{"formula": "KTlIn2F4", "sg": "Pm", "xc": "r2SCAN meta-GGA", "avg. distance from Tl to its 4 NNs [Å]": 2.750, "avg. distance from In to its 4 NNs [Å]": 2.351}